{"compound": "BiLuSe8Ta2", "space_group": "Cm", "method": "PBE", "mean distance from the Bi site to its 5 nearest neighbours [Å]": 2.902}